* Ru$_{3}$Al$_{2}$Sn (P-3m1): DFT-LDA near-Fermi-level density of states (DOS, window half-width ≈ 0.2 eV) 0.629 states/eV per atom
* CuInGe (F-43m), on the lattice of LiInGe: DFT (PBEsol) near-Fermi-level density of states (DOS, window half-width ≈ 0.2 eV) 0.285 states/eV per atom, ⟨v$_{F}$⟩ 8.834 10⁵ m/s
* RhPt$_{4}$Al$_{5}$ (P4/m): LDA+SOC (remark: doubtful) near-Fermi-level density of states (DOS, window half-width ≈ 0.2 eV) 0.327 states/eV per atom
* ordered Mg$_{0.75}$Cd$_{0.125}$Zn$_{0.125}$ (I4/mmm): r2SCAN meta-GGA near-Fermi-level density of states (DOS, window half-width ≈ 0.2 eV) 0.348 states/eV per atom
* Co2RuSi2 (I4/mmm), +2% biaxial strain in the (001) plane: r2SCAN+SOC near-Fermi-level density of states (DOS, window half-width ≈ 0.2 eV) 0.527 states/eV per atom, max. atomic spin moment m$_{s}$ 1.330 μB, magnitude of the largest atomic orbital magnetic moment 0.041 μB
* NbWSSe$_{3}$ (P3m1), at 4 GPa: HISS near-Fermi-level density of states (DOS, window half-width ≈ 0.2 eV) 0.347 states/eV per atom
* InAl$_{4}$N$_{2}$As$_{3}$ (R3m): DFT (PBEsol) near-Fermi-level density of states (DOS, window half-width ≈ 0.2 eV) 0.094 states/eV per atom
* SrMgRh2Ge2 (P-3m1), on the lattice of CaMgRh2Ge2: HSE06 hybrid DFT near-Fermi-level density of states (DOS, window half-width ≈ 0.2 eV) 0.466 states/eV per atom